Calculated properties

[HSE06] Sr2Pd3CuZn4 (space group P-4m2), Au substituting for Zn (site 3 of 3), 25% Au: near-Fermi-level density of states (DOS, window half-width ≈ 0.4 eV) = 0.280 states/eV per atom
[HSE06] CrNi2(001) surface (space group I4/mmm, tetragonal), 10.7 Å film: near-Fermi-level density of states (DOS, window half-width ≈ 0.2 eV) = 0.772 states/eV per atom
[r2SCAN] chalcopyrite AgAlS2, Na dopant on an Al site (Na_Al), 1 in 8: ΔE_sub = 3.35 eV
[PBEsol] Sc8C5 (space group C2/m, monoclinic), neutral vacancy on the C sublattice (V_C) (site 2 of 3), 26-atom cell: near-Fermi-level density of states (DOS, window half-width ≈ 0.4 eV) = 0.778 states/eV per atom
[EV93] Ca2ZnO3(100) surface (space group Cmc2_1, orthorhombic), 11.2 Å film: ionization potential = 2.88 eV
[HSE06] CrCl2I (space group Cmcm, orthorhombic) (remark: not the ground state): mh* (harmonic average over directions) = 3.479 m_0, max. atomic spin moment ms = 2.961 μB
[r2SCAN] V4CuTe8 (space group F-43m): lattice parameter a = 10.98 Å, mass density = 6.454 g/cm³, mean nearest-neighbor separation = 2.622 Å, min. internuclear distance = 2.559 Å
[LDA] ZrTaPtGe2 (space group Cm): near-Fermi-level density of states (DOS, window half-width ≈ 0.4 eV) = 0.487 states/eV per atom
[r2SCAN+SOC] TaPt12Al3 (space group P4/mmm, tetragonal), neutral vacancy on the Al sublattice (V_Al) (site 2 of 2), 32-atom cell: near-Fermi-level density of states (DOS, window half-width ≈ 0.4 eV) = 0.545 states/eV per atom
[PET-OMat-S (machine-learned potential)] ordered Sr0.75Ca0.25S (space group Cmmm, orthorhombic): shear modulus (VRH average) = 33.43 GPa, Young's modulus (Voigt–Reuss–Hill average) = 82.09 GPa, VRH Poisson's ratio = 0.228, longitudinal sound speed in the polycrystalline material = 5.324 km s⁻¹, polycrystalline shear wave velocity = 3.161 km s⁻¹, Debye temperature from elastic constants = 348.5 K
[HSE06] CdZn2SSe2(100) surface (space group I-4m2, tetragonal), 10.0 Å film: calculated Eg^dir = 2.477 eV
[r2SCAN+rVV10+SOC] Tl2CdGeSe4 (space group I-42m), (001) surface, 6.7 Å film: surface energy γ = 0.87 J m⁻²
[r2SCAN] Fr5AuBr4(100) surface (space group I4/mmm, tetragonal), 5.2 Å film: calculated band-gap energy = 3.48 eV
[PBEsol] Ba3SrAs (space group R-3m), K substituting for Ba, 1 in 21: near-Fermi-level density of states (DOS, window half-width ≈ 0.4 eV) = 1.183 states/eV per atom
[MACE-MPA-0+D3(BJ) (machine-learned potential)] HfZrTi6Pd8In4Sb4 (space group C2): mean atomic volume = 19.6 Å³/atom
[PBEsol] ordered CdSe0.25Te0.75 (space group Pc, monoclinic), neutral vacancy on the Te sublattice (V_Te) (site 2 of 3), 32-atom cell, from the pure elements: E_form = 2.42 eV
[MACE-MPA-0 (machine-learned potential)] ordered CoGe0.5Si0.5 (space group R3, rhombohedral), Sb dopant on a Ge site (Sb_Ge) (site 2 of 2), 1 in 8: ΔE_sub = 1.22 eV
[SevenNet-l3i5 (machine-learned potential)] FeGa2Al6(10-10) surface (space group P-62m, hexagonal), 12.1 Å film: surface energy γ = 0.61 J m⁻²
[HSE06] Ti2NbMoC4(11-20) surface (space group R-3m, rhombohedral), 7.7 Å film: WF = 3.88 eV
[EAM (force field)] CoAg3Ti4 (space group C222): mean atomic volume = 16.9 Å³/atom
[PBEsol+DMFT] Cr4AgZnSe8 (space group F-43m, cubic): calculated band-gap energy = 0.00 eV
[r2SCAN] Ti3Ge (space group I4/mmm), Ga substituting for Ge, 1 in 9: near-Fermi-level density of states (DOS, window half-width ≈ 0.4 eV) = 0.981 states/eV per atom
[HSE06] BaAl2S4(100) surface (space group P4/nbm, tetragonal), 7.7 Å film: calculated band-gap energy = 4.51 eV; vs expt.: bulk BaAl2S4 (cubic, Pa-3): band gap = 4.1 eV
[r2SCAN+rVV10] Sn2PtS6 (space group R-3, rhombohedral), sheet, 2 layers: ionization potential = 6.87 eV
[LDA] Ga6PAs5 (space group P-4m2, tetragonal), neutral P antisite on the As site (P_As) (site 2 of 3), 24-atom cell, from the pure elements (remark: doubtful: it includes the strain energy of another functional's geometry): E_form = -0.06 eV
[r2SCAN] Ti6MnIn2 (space group P-62m), Zn substituting for In, 1 in 6: near-Fermi-level density of states (DOS, window half-width ≈ 0.4 eV) = 1.078 states/eV per atom
[WC] AuInBi(11-20) surface (space group P3m1, trigonal), 4.7 Å film (remark: doubtful: it includes the strain energy of another functional's geometry): surface energy γ = 0.65 J m⁻²
[r2SCAN+D3(BJ)] Hf2TiS3Se3 (space group R3): strong-absorption edge at α = 10 × 10⁴ cm⁻¹ = 1.306 eV, 589 nm reflectivity = 43.63 %, refractive index at 589 nm = 3.343, absorption index k at 589 nm = 2.204, refractive index at 193 nm = 2.032, absorption index k at 193 nm = 1.439
[PBEsol] NaHS(11-20) surface (space group R3m, rhombohedral), 11.1 Å film: calculated Eg^dir = 3.186 eV
[OFR2] CaLaRu2Sn2 (space group P4mm, tetragonal), Ga dopant on a Sn site (Ga_Sn) (site 2 of 2), 1 in 8: near-Fermi-level density of states (DOS, window half-width ≈ 0.4 eV) = 0.536 states/eV per atom
[MACE-MPA-0 (machine-learned potential)] V2Ru (space group Cmcm), (001) surface, 10.5 Å film: surface energy γ = 2.44 J m⁻²
[PET-MAD-S 1.6 (machine-learned potential)] Y3Sn2Ge2 (space group Cmcm, orthorhombic): formation energy per atom = -0.81 eV/atom